cubic Ca₂AuBi (space group Fm3̄m, no. 225), (1 1 0) facet, d_slab = 10.6 Å by DFT (r2SCAN) -> ionization potential 3.35 eV
tetragonal YPdGa₂Al₄ (space group P4/mmm, no. 123) by TPSS -> density of states within about 0.4 eV of the Fermi level 0.219 states/eV per atom
hexagonal MgPd₃Au₃ (space group P6₃/m, no. 176) by r2SCAN+D3(BJ)-ATM -> formation energy -0.33 eV per atom
tetragonal Ba₂Sr₂Zn (space group I4/mmm, no. 139) by hybrid DFT (HSE06) (remark: doubtful: it includes the strain energy of another functional's geometry) -> formation energy -0.07 eV per atom
C15 TaCo₂ (space group Fd3̄m, no. 227), niobium substituting for cobalt, 1 out of 16 by OFR2 -> density of states within about 0.4 eV of the Fermi level 1.386 states/eV per atom, spin polarisation near the Fermi level -13.95 %, net spin moment of the cell 6.493 μB, largest spin moment on one atom 0.773 μB
Pt2NiCu9 (space group Cmmm), neutral Ni-on-Cu antisite (site 2 of 4), 24-atom cell, from the pure elements by DFT (r2SCAN) -> formation energy 0.34 eV
tetragonal Sr₂LaMn₂O₇ (space group I4/mmm, no. 139), neutral oxygen vacancy (site 1 of 3), vs. pure elements, 48 atoms/cell by r2SCAN+rVV10 (remark: doubtful) -> formation energy 3.98 eV
rhombohedral Sr₂NiGe (space group R3m, no. 160), (112̄0) facet, d_slab = 10.5 Å by HSEsol (remark: doubtful: it includes the strain energy of another functional's geometry) -> surface energy 0.73 J/m²
W5Mo4 (space group C2/m), (100) surface, 4.7 Å film by DFT (r2SCAN) -> work function 4.25 eV
cubic Sr₂ZrAlO₆ (space group Fm3̄m, no. 225), vanadium substituting for zirconium, 1 out of 4 by r2SCAN+SOC -> density of states within about 0.4 eV of the Fermi level 0.398 states/eV per atom
trigonal TlCrOsO₆ (space group P312, no. 149), (112̄0) facet, d_slab = 10.2 Å by hybrid DFT (HSE06) (remark: doubtful: it includes the strain energy of another functional's geometry) -> surface energy -0.18 J/m²
monoclinic Cu₄Zn₂SnPbS₈ (space group Pm, no. 6) by DFT (r2SCAN) -> formation energy -0.52 eV per atom
monoclinic ordered Hg₀.₅Zn₀.₅S₀.₇₅Se₀.₂₅ (space group Cm, no. 8) by Stillinger-Weber (force field) -> volume 23.2 Å³ per atom
rhombohedral Pd₂AuSi₄ (space group R3̄m, no. 166) by DFT-LDA -> density of states within about 0.2 eV of the Fermi level 0.293 states/eV per atom
monoclinic Pd₃Pt₂NiGe₃ (space group Pm, no. 6), iridium substituting for platinum (4-fold site), 1 out of 8 by TM -> density of states within about 0.4 eV of the Fermi level 0.308 states/eV per atom
M-yttrium orthoniobate, sodium substituting for niobium, 1 out of 4 by r2SCAN+rVV10 (remark: doubtful: it includes the strain energy of another functional's geometry) -> substitution energy 12.48 eV